* hexagonal BiC2GeSc4 (No. 187): LDA electronic density of states near the Fermi level (within about 0.4 eV) 0.307 states/eV per atom